Relaxed structures from a DFT study of the Sb vacancy at the Al core of the 30° Shockley partial in AlSb (F-43m)

They can include metastable forms and reference structures, such as a clean host or a free molecule. Learned potentials proposed many of the starting structures, and made any amorphous part.

The defect in the dipole's cell (Al288Sb287, charge +2), relaxed in r2SCAN:
575
Lattice="23.3494 -21.4254 1.0394 22.1577 21.4254 -0.9375 0 0 17.4789" pbc="T T T"
Sb 13.609 10.244 -0.389
Al 16.151 11.129 -0.261
Al 31.292 11.157 -0.345
Sb 18.731 6.689 -0.205
Sb 26.315 6.678 -0.174
Al 21.26 7.569 -0.171
Al 28.828 7.568 -0.24
Sb 21.227 10.244 -0.192
Sb 28.791 10.238 -0.248
Al 23.753 11.128 -0.191
Sb 16.176 13.814 -0.24
Sb 23.751 13.805 -0.157
Al 18.716 14.701 -0.167
Al 26.27 14.694 -0.191
Sb 23.887 3.112 -0.075
Al 18.807 4.016 -0.128
Al 26.398 4.008 -0.108
Sb 18.779 17.379 -0.083
Sb 26.293 17.369 -0.109
Al 21.317 18.284 -0.055
Sb 14.124 -0.483 0.141
Sb 21.531 -0.441 0.079
Al 24.05 0.442 0.07
Al 16.583 0.46 0.058
Sb 19.151 -4.001 0.226
Sb 26.804 -3.975 0.248
Al 21.667 -3.112 0.199
Sb 29.469 -0.359 0.159
Al 14.147 -3.163 0.299
Al 29.33 -3.035 0.271
Al 32.165 0.581 0.276
Sb 31.907 -7.566 0.439
Sb 34.475 -3.879 0.417
Al 11.688 -6.858 0.492
Sb 11.714 -4.229 0.502
Sb 9.135 -7.616 0.63
Al 34.433 -6.63 0.553
Al 6.639 -3.147 0.761
Al 37.03 -3.011 0.895
Sb 6.685 -0.455 0.923
Al 4.232 0.486 1.034
Sb 44.856 -0.459 1.151
Al 42.351 0.449 1.211
Sb 36.885 -0.342 1.289
Sb 4.597 3.142 1.31
Al 7.169 4.008 1.391
Sb 7.23 6.687 1.498
Al 37.544 4.047 1.579
Sb 37.594 6.719 1.634
Al 9.785 7.536 1.71
Sb 12.441 3.074 1.829
Sb 35.02 3.216 1.776
Al 32.582 7.653 1.782
Sb 32.566 10.307 1.82
Al 12.34 11.153 1.773
Sb 14.911 6.681 1.877
Sb 30.099 6.694 1.939
Sb 17.426 10.25 1.938
Al 27.53 11.122 1.946
Sb 10.431 -0.664 1.991
Al 14.97 4.003 1.961
Al 30.157 4.021 1.953
Sb 22.528 6.679 2.023
Al 17.446 7.57 1.967
Al 25.048 7.565 2.009
Sb 25.012 10.237 1.992
Al 19.96 11.133 1.99
Sb 19.972 13.812 2.022
Sb 27.519 13.793 1.978
Al 22.501 14.702 2.038
Sb 20.085 3.12 2.08
Sb 27.664 3.114 2.082
Al 22.607 4.006 2.092
Sb 22.55 17.379 2.125
Al 25.075 18.285 2.103
Sb 25.377 -0.444 2.246
Al 27.904 0.447 2.178
Al 34.296 0.619 2.162
Al 22.907 -17.385 2.339
Sb 17.75 -0.442 2.301
Al 12.821 0.448 2.257
Al 20.261 0.453 2.258
Sb 20.386 -18.297 2.371
Sb 22.984 -14.709 2.433
Al 25.514 -13.817 2.448
Sb 22.954 -4.004 2.389
Al 17.889 -3.115 2.41
Al 25.476 -3.114 2.399
Al 17.952 -13.813 2.489
Sb 17.973 -11.138 2.525
Sb 25.548 -11.136 2.486
Al 28.084 -10.257 2.541
Al 20.492 -10.246 2.481
Sb 20.48 -7.569 2.468
Sb 28.082 -7.569 2.52
Al 15.427 -6.696 2.547
Al 23.002 -6.679 2.457
Sb 15.386 -4.022 2.499
Sb 30.568 -3.985 2.527
Al 30.623 -6.707 2.611
Al 10.399 -3.278 2.614
Sb 33.162 -11.191 2.703
Al 12.939 -10.273 2.663
Sb 12.925 -7.612 2.703
Al 33.181 -3.589 2.669
Sb 35.712 -7.568 2.761
Al 7.872 -6.748 2.832
Sb 7.883 -4.085 2.896
Al 38.259 -6.699 2.97
Sb 38.313 -4.014 3.038
Al 8.151 0.459 2.994
Al 40.871 -3.134 3.142
Sb 3.054 -0.457 3.226
Sb 41.012 -0.454 3.338
Al 0.555 0.459 3.283
Al 38.487 0.43 3.372
Sb 8.496 3.082 3.56
Sb 38.783 3.104 3.712
Al 36.368 7.625 3.838
Al 11.076 3.906 3.947
Sb 11.071 6.61 3.925
Al 33.881 4.229 3.957
Sb 33.825 6.854 3.972
Al 13.608 7.544 4.039
Sb 13.609 10.241 3.984
Al 31.308 11.152 4.029
Al 28.831 7.577 4.126
Sb 28.797 10.248 4.122
Al 16.146 11.138 4.111
Sb 16.164 13.828 4.132
Sb 16.262 3.115 4.187
Sb 31.437 3.154 4.152
Al 18.797 4.004 4.246
Sb 18.725 6.68 4.167
Sb 26.321 6.679 4.193
Al 21.255 7.565 4.201
Sb 21.228 10.242 4.177
Al 23.753 11.131 4.181
Sb 23.761 13.809 4.212
Al 18.705 14.707 4.205
Al 26.284 14.701 4.179
Sb 23.884 3.114 4.287
Al 26.391 4.007 4.256
Sb 18.756 17.387 4.295
Sb 26.335 17.382 4.258
Al 21.293 18.286 4.317
Sb 29.097 -0.471 4.425
Sb 21.568 -0.446 4.43
Al 24.077 0.446 4.41
Sb 24.147 -18.29 4.521
Al 26.687 -17.388 4.541
Al 16.421 0.452 4.454
Al 19.13 -17.394 4.563
Sb 26.768 -14.712 4.637
Al 21.72 -13.818 4.623
Sb 19.164 -4.011 4.59
Sb 26.746 -4.016 4.612
Al 21.676 -3.118 4.563
Sb 13.888 -0.465 4.566
Sb 19.2 -14.717 4.657
Al 29.31 -13.835 4.712
Sb 29.349 -11.152 4.739
Sb 21.748 -11.14 4.663
Al 24.274 -10.252 4.667
Al 16.723 -10.247 4.72
Sb 16.705 -7.577 4.715
Sb 24.265 -7.574 4.652
Al 19.217 -6.684 4.654
Al 26.794 -6.695 4.693
Al 14.104 -3.134 4.674
Al 29.274 -3.137 4.709
Al 31.509 0.552 4.714
Sb 14.217 -11.148 4.814
Sb 31.907 -7.588 4.824
Al 31.892 -10.285 4.866
Al 11.627 -6.686 4.871
Al 34.454 -6.719 4.948
Sb 11.592 -3.989 4.887
Sb 34.525 -4.003 4.928
Al 34.808 0.667 4.917
Sb 9.129 -7.607 5.004
Al 6.704 -3.152 5.128
Al 37.094 -3.078 5.229
Sb 6.959 -0.469 5.235
Al 4.426 0.456 5.364
Sb 44.751 -0.453 5.528
Sb 37.2 -0.413 5.552
Al 42.235 0.453 5.58
Sb 4.626 3.127 5.67
Al 7.187 3.998 5.741
Al 37.555 4.056 5.901
Sb 7.24 6.679 5.856
Sb 35.068 3.139 6.034
Sb 37.603 6.723 6.001
Al 9.789 7.533 6.074
Sb 12.402 3.048 6.224
Al 32.584 7.636 6.198
Sb 32.566 10.293 6.204
Al 12.344 11.138 6.155
Al 14.95 3.978 6.342
Sb 14.899 6.662 6.253
Sb 30.093 6.686 6.303
Al 17.438 7.559 6.337
Sb 17.422 10.242 6.304
Al 27.528 11.116 6.318
Sb 20.091 3.119 6.447
Sb 27.646 3.104 6.449
Al 30.139 4.011 6.362
Sb 22.531 6.676 6.391
Al 25.05 7.56 6.378
Sb 25.01 10.233 6.362
Al 19.957 11.128 6.358
Sb 19.972 13.809 6.385
Sb 27.513 13.787 6.354
Al 22.501 14.702 6.401
Al 22.611 4.003 6.464
Sb 22.555 17.381 6.481
Al 25.08 18.29 6.456
Sb 25.306 -0.462 6.627
Sb 17.779 -0.45 6.604
Al 27.808 0.437 6.619
Al 20.283 0.45 6.591
Sb 20.355 -18.299 6.74
Al 22.884 -17.391 6.711
Sb 33.008 -0.432 6.665
Sb 22.97 -14.715 6.802
Al 25.5 -13.821 6.82
Sb 20.47 -7.574 6.844
Al 22.991 -6.69 6.832
Sb 15.388 -4.032 6.84
Sb 22.935 -4.014 6.765
Al 17.89 -3.122 6.764
Al 25.455 -3.132 6.78
Al 12.675 0.431 6.812
Al 17.956 -13.812 6.855
Sb 17.97 -11.139 6.899
Sb 25.537 -11.144 6.856
Al 28.071 -10.268 6.914
Al 20.488 -10.25 6.854
Sb 28.07 -7.588 6.891
Al 15.431 -6.706 6.901
Sb 30.57 -4.031 6.907
Al 12.936 -10.285 6.999
Sb 12.927 -7.624 6.997
Al 30.605 -6.714 6.986
Al 33.083 -3.103 6.979
Sb 33.162 -11.196 7.075
Sb 35.721 -7.592 7.166
Al 7.866 -6.759 7.213
Al 10.375 -3.273 7.191
Sb 7.862 -4.099 7.304
Al 38.255 -6.688 7.353
Sb 38.295 -3.998 7.452
Al 40.851 -3.122 7.527
Sb 3.089 -0.449 7.512
Al 0.583 0.461 7.584
Al 7.996 0.486 7.55
Sb 10.37 -0.656 7.808
Sb 40.938 -0.437 7.754
Al 38.405 0.496 7.846
Sb 8.457 3.113 7.952
Sb 38.74 3.154 8.092
Al 36.358 7.615 8.207
Al 11.053 3.921 8.33
Al 33.868 4.016 8.286
Sb 11.062 6.619 8.3
Sb 33.858 6.697 8.326
Al 13.603 7.543 8.414
Sb 13.612 10.236 8.363
Al 31.295 11.146 8.4
Sb 31.385 3.13 8.548
Sb 18.732 6.687 8.536
Al 28.827 7.556 8.502
Sb 21.226 10.243 8.548
Sb 28.792 10.228 8.49
Al 16.15 11.133 8.478
Sb 16.174 13.82 8.498
Al 26.267 14.694 8.549
Sb 16.285 3.115 8.556
Al 18.81 4.013 8.615
Al 26.393 3.997 8.641
Sb 26.315 6.669 8.565
Al 21.262 7.566 8.571
Al 23.751 11.127 8.551
Sb 23.748 13.805 8.583
Al 18.713 14.706 8.57
Sb 26.289 17.371 8.63
Al 31.57 0.477 8.749
Sb 23.882 3.107 8.663
Sb 18.775 17.386 8.654
Al 21.313 18.29 8.681
Sb 29.086 -0.466 8.806
Sb 21.519 -0.448 8.815
Al 24.034 0.437 8.807
Al 16.591 0.458 8.802
Sb 24.153 -18.29 8.877
Al 19.11 -17.393 8.938
Al 26.695 -17.391 8.896
Al 21.658 -3.121 8.937
Sb 14.13 -0.484 8.883
Sb 19.195 -14.716 9.029
Sb 26.772 -14.715 8.997
Al 21.717 -13.822 8.995
Sb 21.746 -11.145 9.034
Al 24.271 -10.257 9.039
Sb 24.261 -7.581 9.023
Al 19.2 -6.685 9.027
Sb 19.143 -4.009 8.963
Sb 26.735 -4.024 8.985
Al 14.15 -3.166 9.04
Al 29.258 -3.132 9.05
Al 29.316 -13.844 9.075
Sb 29.351 -11.159 9.107
Al 16.707 -10.252 9.091
Sb 16.684 -7.579 9.089
Al 26.788 -6.7 9.061
Sb 14.19 -11.14 9.184
Al 31.892 -10.277 9.236
Sb 31.906 -7.582 9.192
Al 11.688 -6.861 9.232
Sb 11.716 -4.231 9.243
Sb 34.46 -3.933 9.208
Al 34.434 -6.639 9.299
Sb 9.137 -7.625 9.372
Al 6.636 -3.145 9.501
Al 37.019 -3.06 9.639
Sb 6.679 -0.452 9.661
Al 4.223 0.487 9.769
Sb 44.841 -0.451 9.868
Al 42.331 0.455 9.91
Sb 4.593 3.142 10.049
Sb 37.164 -0.398 10.059
Al 7.166 4.008 10.13
Sb 7.229 6.687 10.238
Al 37.561 4.088 10.323
Sb 37.615 6.747 10.378
Sb 35.059 3.255 10.514
Al 9.783 7.538 10.451
Al 32.596 7.611 10.52
Al 12.337 11.161 10.519
Sb 12.442 3.073 10.57
Sb 14.912 6.68 10.622
Sb 32.574 10.274 10.553
Sb 10.43 -0.664 10.733
Al 14.972 4.002 10.703
Sb 30.099 6.685 10.68
Al 17.447 7.572 10.706
Sb 25.013 10.231 10.732
Sb 17.425 10.252 10.677
Al 19.958 11.136 10.729
Al 27.53 11.117 10.684
Sb 27.518 13.79 10.715
Sb 20.092 3.116 10.824
Sb 27.663 3.107 10.831
Al 22.615 3.998 10.842
Al 30.161 4.014 10.76
Sb 22.533 6.673 10.764
Al 25.054 7.556 10.754
Sb 19.968 13.816 10.761
Al 22.497 14.706 10.776
Al 25.07 18.287 10.841
Sb 22.544 17.384 10.864
Sb 25.322 -0.457 11.002
Sb 32.742 -0.458 10.958
Sb 17.764 -0.443 11.047
Al 12.822 0.447 10.998
Al 20.281 0.449 11.012
Al 27.827 0.439 10.993
Sb 20.369 -18.295 11.101
Al 22.895 -17.391 11.073
Sb 22.935 -4.011 11.132
Sb 22.978 -14.715 11.169
Al 17.967 -13.8 11.23
Al 25.508 -13.826 11.187
Sb 25.539 -11.149 11.225
Al 20.493 -10.244 11.221
Sb 20.473 -7.57 11.209
Al 22.993 -6.685 11.2
Sb 15.388 -4.025 11.24
Al 17.892 -3.117 11.153
Al 25.455 -3.129 11.151
Sb 17.976 -11.13 11.265
Al 28.071 -10.268 11.28
Sb 28.067 -7.59 11.258
Al 15.427 -6.701 11.287
Al 30.597 -6.701 11.347
Sb 30.564 -4.024 11.26
Al 33.083 -3.087 11.318
Sb 33.161 -11.19 11.446
Al 12.939 -10.283 11.402
Sb 12.926 -7.621 11.442
Al 10.399 -3.278 11.353
Al 35.062 0.73 11.366
Sb 35.71 -7.565 11.509
Al 7.871 -6.748 11.568
Sb 7.882 -4.085 11.634
Al 38.258 -6.703 11.715
Al 8.147 0.459 11.733
Sb 38.314 -4.022 11.796
Al 40.873 -3.14 11.888
Sb 3.041 -0.453 11.96
Al 0.539 0.461 12.015
Sb 41.136 -0.471 12.102
Al 38.649 0.416 12.184
Sb 8.494 3.083 12.3
Sb 38.788 3.111 12.459
Al 36.37 7.624 12.584
Al 11.075 3.907 12.686
Al 33.879 4.191 12.722
Sb 11.07 6.612 12.665
Sb 33.834 6.827 12.719
Sb 13.606 10.249 12.729
Al 13.605 7.55 12.781
Al 31.311 11.148 12.755
Sb 16.265 3.114 12.928
Sb 31.44 3.119 12.925
Sb 18.726 6.68 12.906
Sb 26.329 6.671 12.938
Al 21.257 7.564 12.94
Al 28.839 7.576 12.871
Sb 21.228 10.242 12.915
Sb 28.8 10.247 12.859
Al 16.146 11.139 12.853
Al 23.754 11.131 12.918
Sb 16.163 13.826 12.879
Sb 23.76 13.81 12.948
Al 18.703 14.704 12.949
Al 26.283 14.702 12.916
Sb 23.898 3.11 13.04
Al 18.8 4.004 12.986
Al 26.409 3.996 13.017
Sb 18.755 17.383 13.043
Sb 26.333 17.383 12.995
Al 21.292 18.286 13.062
Sb 29.062 -0.452 13.223
Sb 21.593 -0.441 13.196
Al 24.113 0.444 13.208
Al 31.554 0.436 13.182
Al 16.425 0.451 13.194
Sb 24.139 -18.288 13.257
Al 19.13 -17.392 13.308
Al 26.682 -17.386 13.279
Sb 19.169 -4.007 13.335
Al 21.682 -3.114 13.314
Sb 13.891 -0.465 13.305
Sb 19.209 -14.713 13.399
Sb 26.768 -14.71 13.377
Al 21.727 -13.817 13.363
Sb 21.75 -11.139 13.404
Al 24.274 -10.251 13.407
Sb 24.263 -7.574 13.393
Al 19.22 -6.681 13.398
Al 26.79 -6.693 13.427
Sb 26.74 -4.018 13.355
Al 14.105 -3.135 13.413
Al 29.261 -3.118 13.404
Al 29.31 -13.829 13.452
Sb 29.352 -11.145 13.478
Al 16.726 -10.244 13.463
Sb 16.707 -7.574 13.457
Sb 14.22 -11.148 13.557
Al 31.893 -10.262 13.603
Sb 31.912 -7.566 13.551
Al 11.629 -6.687 13.607
Sb 11.594 -3.99 13.625
Sb 34.477 -3.909 13.558
Sb 9.131 -7.61 13.735
Al 34.439 -6.616 13.653
Al 6.702 -3.151 13.864
Al 37.06 -3.097 13.981
Sb 6.952 -0.467 13.972
Al 35.127 0.722 13.985
Al 4.418 0.458 14.101
Sb 44.781 -0.455 14.289
Sb 37.446 -0.475 14.394
Al 42.276 0.454 14.365
Sb 4.624 3.13 14.407
Al 7.186 4.001 14.479
Sb 7.24 6.684 14.595
Al 37.599 4.092 14.666
Sb 37.633 6.753 14.748
Al 9.789 7.541 14.813
Sb 35.112 3.251 14.864
Al 32.58 7.659 14.921
Sb 32.568 10.311 14.937
Al 12.336 11.171 14.889
Sb 12.401 3.048 14.961
Sb 14.899 6.663 14.991
Sb 17.424 10.24 15.043
Al 14.949 3.979 15.079
Al 30.176 4.022 15.091
Sb 22.533 6.678 15.131
Sb 30.099 6.696 15.051
Al 17.438 7.559 15.075
Al 25.053 7.562 15.116
Sb 25.012 10.235 15.099
Al 19.958 11.127 15.097
Al 27.53 11.118 15.054
Sb 19.974 13.806 15.126
Sb 27.514 13.788 15.091
Al 22.503 14.7 15.141
Sb 20.094 3.121 15.188
Sb 27.683 3.108 15.211
Al 22.615 4.005 15.206
Sb 22.557 17.379 15.222
Al 25.082 18.289 15.196
Sb 17.782 -0.448 15.346
Sb 33.027 -0.335 15.333
Al 20.286 0.452 15.339
Sb 25.41 -0.433 15.428
Sb 20.361 -18.294 15.487
Al 22.889 -17.386 15.454
Sb 22.976 -14.71 15.545
Sb 22.959 -3.996 15.513
Al 17.892 -3.119 15.506
Al 25.483 -3.108 15.53
Al 12.672 0.43 15.547
Al 27.957 0.448 15.47
Al 17.981 -13.79 15.597
Al 25.505 -13.813 15.561
Sb 17.986 -11.12 15.641
Sb 25.545 -11.134 15.596
Al 20.502 -10.234 15.594
Sb 20.485 -7.559 15.587
Sb 28.085 -7.568 15.624
Al 15.434 -6.7 15.641
Al 23.006 -6.672 15.574
Sb 15.39 -4.028 15.58
Sb 30.597 -3.987 15.611
Al 33.098 -2.995 15.635
Al 12.94 -10.276 15.738
Al 28.079 -10.251 15.651
Sb 12.93 -7.617 15.736
Al 30.617 -6.672 15.704
Sb 33.162 -11.184 15.81
Sb 35.705 -7.548 15.874
Al 7.867 -6.759 15.945
Al 10.374 -3.273 15.927
Sb 7.862 -4.099 16.039
Al 38.252 -6.689 16.102
Sb 38.287 -4.005 16.198
Al 40.848 -3.126 16.275
Sb 3.099 -0.45 16.259
Al 0.597 0.462 16.343
Al 7.993 0.486 16.287
Sb 10.367 -0.656 16.544
Sb 40.987 -0.448 16.55
Al 38.452 0.459 16.692
Sb 8.456 3.113 16.689
Sb 38.764 3.132 16.847
Al 36.377 7.648 16.946
Sb 11.062 6.621 17.036
Al 11.053 3.921 17.067
Al 33.871 4.148 17.068
Sb 33.863 6.798 17.072
Al 13.602 7.548 17.147
Sb 16.282 3.116 17.293
Sb 31.439 3.144 17.271
Sb 24.159 -18.287 17.62
Al 26.699 -17.387 17.637
Al 19.124 -17.392 17.692
Sb 26.776 -14.71 17.738
Al 21.725 -13.812 17.738
Sb 19.204 -14.713 17.774
Al 29.32 -13.838 17.815
Sb 29.355 -11.15 17.844
Sb 21.76 -11.133 17.774
Al 16.718 -10.236 17.832
Al 24.285 -10.237 17.778
Sb 16.692 -7.565 17.829
Sb 24.29 -7.555 17.763
Al 19.208 -6.675 17.767
Al 26.82 -6.66 17.793
Sb 14.202 -11.113 17.926
Al 31.895 -10.269 17.973
